First-principles data

We ran ωB97M-V/C-PCM//B3LYP-D4 on aqueous-phase oxidation by H2O2 of the Si-H bond in silicon modeled as a Si(SiH3)3-H cluster (no further explicit waters, etchant at 1 mol/L, one-step oxidation) (remark: this method missed its lab check) and found that its Gibbs energy of the reactant complex relative to the separated reactants (25 °C) is 31.7 kJ/mol and its Gibbs energy of the product complex relative to the separated reactants (25 °C) is -384.4 kJ/mol. When the aqueous oxidation of the Ge-H bond of GeH(SiH3)2-H (a cluster model of SiGe) by HO2⁻ (3 further explicit waters, etchant at 1 mol/L, one-step oxidation) is calculated with PBE0-D3(BJ)/SMD//B3LYP-D4 (remark: this method missed its lab check), the Gibbs energy of the reactant complex relative to the separated reactants (25 °C) is 22.0 kJ/mol, the Gibbs energy of the transition state relative to the separated reactants (Ge-O forms, H-O forms, Ge-H breaks, O-O breaks and H transfer, 25 °C) is 108.5 kJ/mol and the Gibbs energy of the product complex relative to the separated reactants (25 °C) is -332.7 kJ/mol. We ran LC-ωPBE-D3(BJ)/SMD//B3LYP-D4 on the aqueous cleavage of the Si-N bond of SiF3-N(CH3)2 (a cluster model of SiCN) by water (3 further explicit waters, in pure water, associative path) (remark: this method missed its lab check) and found that its Gibbs energy of the reactant complex relative to the separated reactants (25 °C) is 23.0 kJ/mol, its Gibbs energy of the first transition state relative to the separated reactants (Si-O forms, 25 °C) is 44.8 kJ/mol, its Gibbs energy of the first intermediate relative to the separated reactants (adduct, 25 °C) is 22.5 kJ/mol, its Gibbs energy of the second intermediate relative to the separated reactants (adduct, 25 °C) is 28.6 kJ/mol, its Gibbs energy of the third intermediate relative to the separated reactants (adduct, 25 °C) is -57.9 kJ/mol and its Gibbs energy of the fourth transition state relative to the separated reactants (Si-N breaks and 2 H transfers, 25 °C) is -9.0 kJ/mol. When aqueous-phase Si–C scission by HF in the SiF3-CH2Si(OH)3 cluster model of SiC or SiCO (3 further explicit waters, etchant at 1 mol/L, associative path) is calculated with PBE0-D3(BJ)/SMD//B3LYP-D4 (remark: this method missed its lab check), the Gibbs energy of the reactant complex relative to the separated reactants (25 °C) is 16.6 kJ/mol, the Gibbs energy of the first transition state relative to the separated reactants (Si-F forms and H transfer, 25 °C) is 32.9 kJ/mol, the Gibbs energy of the intermediate relative to the separated reactants (adduct, 25 °C) is 13.5 kJ/mol, the Gibbs energy of the second transition state relative to the separated reactants (Si-O forms, Si-C breaks and H transfer, 25 °C) is 131.5 kJ/mol and the Gibbs energy of the product complex relative to the separated reactants (25 °C) is -70.8 kJ/mol. When aqueous OH⁻-mediated cleavage of Si-B in SiF3-BH3⁻, a cluster mimicking B-doped silicon (3 further explicit waters, etchant at 1 mol/L, associative path) is calculated with r2SCAN-D4/SMD//B3LYP-D4 (remark: this method missed its lab check; continuum solvation is poor at so high a charge), the Gibbs energy of the reactant complex relative to the separated reactants (25 °C) is 37.7 kJ/mol, the Gibbs energy of the first transition state relative to the separated reactants (Si-O forms, 25 °C) is 61.9 kJ/mol, the Gibbs energy of the first intermediate relative to the separated reactants (adduct, 25 °C) is 28.0 kJ/mol, the Gibbs energy of the second transition state relative to the separated reactants (H transfer, 25 °C) is 91.1 kJ/mol, the Gibbs energy of the second intermediate relative to the separated reactants (adduct, 25 °C) is 6.4 kJ/mol and the Gibbs energy of the third transition state relative to the separated reactants (H transfer, 25 °C) is 4.2 kJ/mol. When the aqueous oxidation of the Si-Si bond of SiF3-SiH2BH3⁻ (a cluster model of boron-doped silicon) by H2O2 (3 further explicit waters, etchant at 1 mol/L, multistep oxidation) is calculated with ωB97M-V/SMD//B3LYP-D4 (remark: this method missed its lab check), the Gibbs energy of the reactant complex relative to the separated reactants (25 °C) is 32.8 kJ/mol, the Gibbs energy of the intermediate relative to the separated reactants (adduct, 25 °C) is 63.4 kJ/mol, the Gibbs energy of the second transition state relative to the separated reactants (Si-O forms, Si-Si breaks, O-O breaks and H transfer, 25 °C) is 91.2 kJ/mol and the Gibbs energy of the product complex relative to the separated reactants (25 °C) is -497.8 kJ/mol. We ran ωB97M-V/C-PCM//B3LYP-D4 on the aqueous cleavage of the Si-Cl bond of Si(OSiH3)(OH)2-Cl (a cluster model of SiO2 with leftover Cl) by HF (3 further explicit waters, etchant at 1 mol/L, associative path) (remark: this method missed its lab check) and found that its Gibbs energy of the reactant complex relative to the separated reactants (25 °C) is 18.7 kJ/mol. We ran ωB97M-V/C-PCM//B3LYP-D4 on the aqueous cleavage of the Sn-O bond of Sn(OH)3-OIn(OH)2(H2O) (a cluster model of an oxide of In, Ga, Zn or Sn, such as IGZO or ITO) by HF (3 further explicit waters, etchant at 1 mol/L, a path on which the metal first binds the new group) (remark: this method missed its lab check; includes the metal's uptake of water; the metal may hold too few waters; forms with a further bridge, which can be much lower, were left out) and found that its Gibbs energy of the reactant complex relative to the separated reactants (25 °C) is -102.8 kJ/mol, its Gibbs energy of the first transition state relative to the separated reactants (Sn-F forms, 25 °C) is -78.3 kJ/mol, its Gibbs energy of the second transition state relative to the separated reactants (Sn-O breaks, 25 °C) is -98.9 kJ/mol and its Gibbs energy of the product complex relative to the separated reactants (25 °C) is -104.7 kJ/mol. We ran LC-ωPBE-D3(BJ)/SMD//B3LYP-D4 on Si(NHSiH3)3-NH2 + HO2⁻ (O-O intact) in aqueous solution, Si-N bond cleavage (silicon nitride cluster model) (3 further explicit waters, etchant at 1 mol/L, associative path) (remark: this method missed its lab check) and found that its Gibbs energy of the reactant complex relative to the separated reactants (25 °C) is 15.0 kJ/mol, its Gibbs energy of the first transition state relative to the separated reactants (Si-O forms, 25 °C) is 40.0 kJ/mol, its Gibbs energy of the first intermediate relative to the separated reactants (adduct, 25 °C) is 23.6 kJ/mol, its Gibbs energy of the second intermediate relative to the separated reactants (adduct, 25 °C) is 14.9 kJ/mol and its Gibbs energy of the product complex relative to the separated reactants (25 °C) is -21.4 kJ/mol. We ran ωB97M-V/C-PCM//B3LYP-D4 on the Si–Si oxidation reaction between the HO2⁻ anion and the Si(SiH3)F2–SiH3 molecular cluster model of silicon in water (4 further explicit waters, etchant at 1 mol/L, multistep oxidation) (remark: this method missed its lab check) and found that its Gibbs energy of the reactant complex relative to the separated reactants (25 °C) is 15.2 kJ/mol, its Gibbs energy of the intermediate relative to the separated reactants (adduct, 25 °C) is -54.3 kJ/mol, its Gibbs energy of the second transition state relative to the separated reactants (Si-O forms, Si-Si breaks, O-O breaks and H transfer, 25 °C) is -19.1 kJ/mol and its Gibbs energy of the product complex relative to the separated reactants (25 °C) is -606.5 kJ/mol. When the cleavage of the Si–N bond by H3PO4 in water for the SiF3-N(CH3)2 cluster model of SiCN (3 further explicit waters, etchant at 1 mol/L, associative path) is calculated with LC-ωPBE-D3(BJ)/SMD//B3LYP-D4 (remark: this method missed its lab check), the Gibbs energy of the reactant complex relative to the separated reactants (25 °C) is 31.2 kJ/mol, the Gibbs energy of the first transition state relative to the separated reactants (Si-O forms and 4 H transfers, 25 °C) is 36.8 kJ/mol, the Gibbs energy of the first intermediate relative to the separated reactants (adduct, 25 °C) is -53.2 kJ/mol, the Gibbs energy of the second transition state relative to the separated reactants (Si-O forms, 25 °C) is -27.2 kJ/mol, the Gibbs energy of the second intermediate relative to the separated reactants (adduct, 25 °C) is -66.4 kJ/mol and the Gibbs energy of the third intermediate relative to the separated reactants (adduct, 25 °C) is -62.5 kJ/mol. We ran PBE0-D3(BJ)/SMD//B3LYP-D4 on the wet-etch step in which aqueous OH⁻ breaks the Zr-O bond of the ZrO2 cluster model Zr(OH)3-OZr(OH)3 (2 further explicit waters, etchant at 1 mol/L, hydrolysis) (remark: this method missed its lab check; includes the metal's uptake of water; the metal may hold too few waters; forms with a further bridge, which can be much lower, were left out) and found that its Gibbs energy of the reactant complex relative to the separated reactants (25 °C) is -72.4 kJ/mol, its Gibbs energy of the transition state relative to the separated reactants (Zr-O breaks, 25 °C) is -31.6 kJ/mol and its Gibbs energy of the product complex relative to the separated reactants (25 °C) is -47.7 kJ/mol. When the aqueous cleavage of the Si-H bond of Si(SiH3)F2-H (a cluster model of silicon) by acid hydrolysis with H3O⁺ (3 further explicit waters, etchant at 1 mol/L, associative path) is calculated with ωB97M-V/C-PCM//B3LYP-D4 (remark: this method missed its lab check; probably too high, as the hydronium must stay beside the bond), the Gibbs energy of the reactant complex relative to the separated reactants (25 °C) is 39.4 kJ/mol, the Gibbs energy of the first intermediate relative to the separated reactants (adduct, 25 °C) is 65.5 kJ/mol, the Gibbs energy of the second intermediate relative to the separated reactants (adduct, 25 °C) is 90.9 kJ/mol, the Gibbs energy of the third transition state relative to the separated reactants (Si-H breaks and H transfer, 25 °C) is 115.7 kJ/mol and the Gibbs energy of the product complex relative to the separated reactants (25 °C) is -48.8 kJ/mol. We ran ωB97M-V/C-PCM//B3LYP-D4 on the aqueous oxidation of the Si-Si bond of SiF-Si at a corner of a ten-atom cage cut from silicon and capped with H, as on a (111) face (a cluster model of silicon) by H2O2 with F⁻ (3 further explicit waters, etchant at 1 mol/L, its parts already together, multistep oxidation) (remark: this method missed its lab check) and found that its Gibbs energy of the reactant complex relative to the separated reactants (25 °C) is 30.1 kJ/mol, its Gibbs energy of the first transition state relative to the separated reactants (Si-O forms and 2 H transfers, 25 °C) is 72.7 kJ/mol, its Gibbs energy of the intermediate relative to the separated reactants (adduct, 25 °C) is 33.2 kJ/mol, its Gibbs energy of the second transition state relative to the separated reactants (Si-O forms, Si-Si breaks, O-O breaks and H transfer, 25 °C) is 71.7 kJ/mol and its Gibbs energy of the product complex relative to the separated reactants (25 °C) is -480.7 kJ/mol. When acid hydrolysis of the Si-O bond in the Si(OH)3-OSi(CH3)3 cluster model of a silylated oxide or low-k film by H3O⁺ in aqueous solution (3 further explicit waters, etchant at 1 mol/L, associative path) is calculated with ωB97M-V/SMD//B3LYP-D4 (remark: this method missed its lab check; probably too high, as the hydronium must stay beside the bond), the Gibbs energy of the reactant complex relative to the separated reactants (25 °C) is 29.9 kJ/mol, the Gibbs energy of the intermediate relative to the separated reactants (adduct, 25 °C) is 86.9 kJ/mol, the Gibbs energy of the second transition state relative to the separated reactants (Si-O breaks and H transfer, 25 °C) is 89.3 kJ/mol and the Gibbs energy of the product complex relative to the separated reactants (25 °C) is 49.5 kJ/mol. We ran PBE0-D3(BJ)/SMD//B3LYP-D4 on the aqueous-phase reaction of HF2⁻ with Si(SiH3)F2-SiH3 (Si cluster model) that breaks the Si-Si bond (4 further explicit waters, etchant at 1 mol/L, associative path) (remark: this method missed its lab check) and found that its Gibbs energy of the reactant complex relative to the separated reactants (25 °C) is 23.4 kJ/mol, its Gibbs energy of the first intermediate relative to the separated reactants (adduct, 25 °C) is 1.1 kJ/mol, its Gibbs energy of the second transition state relative to the separated reactants (Si-F forms and H transfer, 25 °C) is 36.2 kJ/mol, its Gibbs energy of the second intermediate relative to the separated reactants (adduct, 25 °C) is 22.6 kJ/mol, its Gibbs energy of the third transition state relative to the separated reactants (Si-Si breaks, 25 °C) is 58.8 kJ/mol and its Gibbs energy of the third intermediate relative to the separated reactants (with the bond broken and a new group on the center, 25 °C) is 29.3 kJ/mol.